{"compound": "Pnma GdScO3 (001) on top of P4mm BaTiO3 (110)", "method": "r2SCAN+rVV10", "ideal work of separation [J m-2]": 2.88, "shortest interatomic distance across the interface [Å]": 1.96, "interfacial dipole [eV]": 0.222}
{"compound": "R-3m KNdTe2(0001) on Cmme Pb2OClF(111)", "method": "r2SCAN+rVV10 with HSE06 band edges", "remark": "4f levels left out", "valence band offset (KNdTe2 relative to Pb2OClF) [eV]": 1.81, "conduction band offset (KNdTe2 relative to Pb2OClF) [eV]": 0.0672}
{"compound": "ZrB2/AlGaSb2 (110) interface", "method": "DFT-r2SCAN", "interfacial energy [J m-2]": 1.75}
{"compound": "Im-3m Li (110) on top of C2/c Cu6Sn5 (100)", "method": "r2SCAN+rVV10", "ideal work of separation [J m-2]": 1.88, "shortest interatomic distance across the interface [Å]": 2.55, "work function difference (Li minus Cu6Sn5) [eV]": -1.39}
{"compound": "Fm-3m Ag (100) on top of Pa-3 PdSb2 (100)", "method": "r2SCAN+rVV10", "ideal work of separation [J m-2]": 1.52, "shortest interatomic distance across the interface [Å]": 2.75, "work function difference (Ag minus PdSb2) [eV]": -0.323}
{"compound": "F-43m GaP (110) on top of R3c BiAlO3 (11-20)", "method": "r2SCAN+rVV10", "shortest interatomic distance across the interface [Å]": 1.87, "interfacial dipole [eV]": 0.139}
{"compound": "HfC/CdZnTe2 (001) interface", "method": "r2SCAN with HSE06 band edges", "remark": "this method failed a lab check: a barrier's change between two contacts on one III–V crystal; this method failed a lab check: a barrier's change between two nitrides or other such compounds on Si or Ge", "Ec − EF at the interface [eV]": 0.693, "EF − Ev at the interface [eV]": 0.784}
{"compound": "F-43m ScPdSb (110)/P63/mmc MoTe2 (0001) interface", "method": "r2SCAN+rVV10 with HSE06 band edges", "valence band offset (ScPdSb relative to MoTe2) [eV]": 1.06, "conduction band offset (ScPdSb relative to MoTe2) [eV]": 0.256}
{"compound": "Mo3Sn on amorphous SiO2", "method": "r2SCAN with HSE06 band edges", "remark": "a learned potential made the glass; doubtful", "EF − Ev at the interface [eV]": 5.14}
{"compound": "2D heterostructure MoSSe/PtTeS", "method": "r2SCAN+rVV10 with HSE06 band edges", "remark": "this method failed a lab check: barrier for holes", "valence band offset (PtTeS relative to MoSSe) [eV]": -0.739}
{"compound": "I-42d SiO2 (110)/P63mc ZnO (10-10) interface", "method": "r2SCAN+rVV10 with HSE06 band edges", "valence band offset (SiO2 relative to ZnO) [eV]": -2.22, "conduction band offset (SiO2 relative to ZnO) [eV]": 3.09}
{"compound": "Fm-3m Cu (111) on top of I-42d CuGaS2 (101)", "method": "r2SCAN+rVV10", "remark": "this method failed a lab check: work of separation", "ideal work of separation [J m-2]": 1.32}
{"compound": "R-3m RbTmO2 (10-11) on top of Cmc21 Bi2SiO5 (110)", "method": "r2SCAN+rVV10", "ideal work of separation [J m-2]": 1.02, "shortest interatomic distance across the interface [Å]": 2.10, "interfacial dipole [eV]": -1.69}
{"compound": "YZr5N6", "space_group": "P-3m1", "system": "partner: Cu(111)", "method": "r2SCAN+rVV10", "Wad on Cu(111) (r²SCAN+rVV10) [J m-2]": 2.09, "wetting ratio Wad/2γ with Cu(111) (r²SCAN+rVV10)": 0.56, "excess energy per unit area of the interface with copper (111) at the r²SCAN+rVV10 level [J m-2]": 1.55}
{"compound": "Hf-ended SrHfO3 (010) (orthorhombic perovskite structure) with a Mg (0001) overlayer", "method": "r2SCAN+rVV10", "remark": "this method failed a lab check: a work of adhesion's change between two substrates", "ideal work of separation [J m-2]": 0.840, "work of adhesion (capped at twice the metal surface energy) [J m-2]": 0.836, "contact angle θ [°]": 74.9}
{"compound": "F-43m ZnS (110) on top of Cmc21 Al4CO4 (110)", "method": "r2SCAN+rVV10", "ideal work of separation [J m-2]": 0.751, "shortest interatomic distance across the interface [Å]": 1.94, "interfacial dipole [eV]": -0.151}
{"compound": "P42/mnm RuO2 (101) on top of P42/n Ag4SiO4 (110)", "method": "r2SCAN+rVV10", "remark": "this method failed a lab check: work of separation", "ideal work of separation [J m-2]": 1.15}
{"compound": "I4/mmm MoSi2(101) on R-3 ZnTiO3(0001), fit 2", "method": "r2SCAN+rVV10 with HSE06 band edges", "remark": "this method failed a lab check: a barrier's change between two metals on one substrate", "Ec − EF at the interface [eV]": 1.04, "EF − Ev at the interface [eV]": 3.72}
{"compound": "interface between Al0.8P0.2O1.7 and GaN", "method": "dielectric-dependent PBE0", "remark": "a learned potential made the glass", "calculated band-gap energy of the gate insulator [eV]": 8.12}
{"compound": "I-42m Cu2ZnGeS4(110) on Fm-3m K2S(110)", "method": "r2SCAN+rVV10", "ideal work of separation [J m-2]": 0.794, "shortest interatomic distance across the interface [Å]": 2.18, "interfacial dipole [eV]": 1.94}
{"compound": "P63/mmc MoS2 (0001) on top of 6H SiC (0001)B", "method": "r2SCAN+rVV10", "ideal work of separation [J m-2]": 0.707, "shortest interatomic distance across the interface [Å]": 2.27, "interfacial dipole [eV]": -0.181}
{"compound": "P41212 Ti5Si4(101) on F-43m CdTe(110)", "method": "r2SCAN+rVV10 with HSE06 band edges", "remark": "this method failed a lab check: a barrier's change between two metals on one substrate", "Ec − EF at the interface [eV]": -0.0844, "EF − Ev at the interface [eV]": 1.38}
{"compound": "P4/mmm FePt(101) on I4/mmm ZrH2(101)", "method": "r2SCAN+rVV10", "ideal work of separation [J m-2]": 2.83, "shortest interatomic distance across the interface [Å]": 1.93, "work function difference (FePt minus ZrH2) [eV]": 0.954}
{"compound": "InTaO4 (−111) (wolframite structure) with a Pt (111) overlayer", "method": "r2SCAN+rVV10", "remark": "this method failed a lab check: a work of adhesion's change between two substrates", "contact angle θ [°]": 112}